{"formula": "TiN (100), bare", "case": "reaction [C3H7O]* + MoO2Cl2 → Cl* + [C3H7O]MoO2Cl at a full inhibitor layer of isopropanol (bound by iPrOH → C3H7O* + ½ H2; 5.0 per nm²), less one molecule per cell,, supercell area of 1.78 nm²", "xc": "r2SCAN+rVV10", "transition-state Mo–O distance (reacting atoms) [angstrom]": 2.49, "transition-state Cl–Ti distance (reacting atoms) [angstrom]": 2.56, "transition-state Mo–Cl distance (reacting atoms) [angstrom]": 2.42}
{"formula": "methyl-terminated amorphous SiO2 with residual OH (2.8 Si-CH3 and 1.4 OH per nm²), a model of SiOCH", "case": "reaction C10H23Si* + H2 → C10H24Si + H* at a full inhibitor layer of (dimethylamino)dimethyl(octyl)silane (bound by SiMe2(nOct)(NMe2) + H* → SiC10H23* + C2H7N; 0.7 per nm²), 1.45 nm² surface unit cell, gas-phase pressure of 10 Pa", "xc": "transition-state theory on r2SCAN+rVV10", "remark": "this method missed its lab check on layers' densities and losses; one patch of a glass that a learned potential made; the slab may have a lower form", "Arrhenius-form activation energy for release of the gaseous product from the surface at 250 °C [eV]": 0.77, "log₁₀ of the Arrhenius prefactor for desorption of the gaseous reaction product, in s⁻¹, at 250 °C": 18.4, "log10 of the desorption rate constant of the gaseous product in s⁻¹ at 250 °C": 11.0}
{"formula": "bare Cu(111)", "case": "reaction AlHMe2 → AlMe2* + H* (AlHMe2 = hydridodimethylaluminium) at a full inhibitor layer of butanethiol (bound by BuSH → C4H9S* + ½ H2; 6.1 per nm²), 1.48 nm² cell", "xc": "rev-vdW-DF2//r2SCAN+rVV10", "remark": "not checked against measurements; the top may be a constrained point on the way into the layer", "TS energy relative to separated reactants [eV]": 2.02}
{"formula": "amorphous Al2O3 bearing 7.2 fluorine atoms per square nanometer", "case": "reaction F* + Hf(MeCp)2Me(OMe) → Me* + Hf(MeCp)2F(OMe) (Hf(MeCp)2Me(OMe) = methoxo(methyl)bis(methylcyclopentadienyl)hafnium), supercell area of 2.22 nm²", "xc": "r2SCAN+rVV10", "remark": "one patch of a glass that a learned potential made; other bonds change too; the slab has a lower form", "bond distance of the new C-Al bond in the final state [angstrom]": 1.92}
{"formula": "pristine Ru(0001)", "case": "bis(ethylcyclopentadienyl)ruthenium adsorbed on a full inhibitor layer of (dimethylamino)dimethyl(octyl)silane (bound by SiMe2(nOct)(NMe2) → SiC12H28N* + ½ H2; 1.9 per nm²), less one molecule per cell,, 1.57 nm² surface unit cell, gas-phase pressure of 10 Pa", "xc": "transition-state theory on rev-vdW-DF2//r2SCAN+rVV10", "remark": "not checked against measurements; the reference layer relaxed to a lower form; with estimated vibrations", "log10(θ) at adsorption-desorption equilibrium for the intact molecule, 250 °C, reactions ignored": -4.0}
{"formula": "a-Si3N4 with an areal density of 4.3 per nm² for NH2 and 4.3 per nm² for NH", "case": "reaction N-H* + Ni(dmap)2 → N-Ni(dmap)* + Hdmap (Ni(dmap)2 = bis(1-dimethylamino-2-propoxo)nickel), supercell area of 2.33 nm²", "xc": "HSE06-D3(BJ)//r2SCAN+rVV10", "remark": "not checked against measurements; its edge-sharing tetrahedra may be unusually reactive; one patch of a glass that a learned potential made; the slab has a lower form", "E(separated products) − E(separated reactants) [eV]": 0.61, "ΔE, separated reactants → separated products, annealed surface [eV]": 0.41}
{"formula": "OH-terminated amorphous HfO2 (6.7 OH nm⁻²)", "case": "reaction O-H* + Hf(OiPr)4 → O-Hf(OiPr)3* + iPrOH (Hf(OiPr)4 = tetraisopropoxohafnium) at a full inhibitor layer of (dimethylamino)trimethylsilane (bound by SiMe3(NMe2) + H* → SiC3H9* + C2H7N; 2.5 per nm²), supercell area of 1.19 nm²", "xc": "r2SCAN+rVV10", "remark": "not checked against measurements; a surface atom is drawn up, over an unknown barrier; one patch of a glass that a learned potential made", "reaction energy from the separated reactants to the adsorbed products [eV]": -0.40, "E(separated products) − E(separated reactants) [eV]": 0.34}
{"formula": "pristine W(110)", "case": "reaction [C4H9S]* + AlEt3 → Et* + [C4H9S]AlEt2 (AlEt3 = triethylaluminium) at a full inhibitor layer of butanethiol (bound by BuSH → C4H9S* + ½ H2; 6.1 per nm²), less one molecule per cell,, 1.48 nm² surface unit cell, gas-phase pressure of 10 Pa", "xc": "transition-state theory on rev-vdW-DF2//r2SCAN+rVV10", "remark": "not checked against measurements; from a constrained structure, not a true saddle; its electronic state is in doubt; the reference layer relaxed to a lower form; with estimated vibrations", "base-10 logarithm of the unimolecular rate constant from the adsorbed state in s⁻¹ at 250 °C": -1.8}
{"formula": "surface product of (t-BuN)2Mo(NMe2)2 + O-H* → O-Mo(N-t-Bu)2(NMe2)* + NHMe2 on a-Ta2O5 with 4.7 OH sites per square nanometer", "case": "reaction Mo(NtBu)2(NMe2)* + H2 → MoH(NtBu)(NHtBu)(NMe2)*, 1.27 nm² surface unit cell, gas-phase pressure of 10 Pa", "xc": "transition-state theory on optB88-vdW//r2SCAN+rVV10", "remark": "not checked against measurements; one patch of a glass that a learned potential made; the reference surface relaxed to a lower form; the slab has a lower form; with estimated vibrations", "base-10 logarithm of the unimolecular rate constant from the adsorbed state in s⁻¹ at 250 °C": -4.2}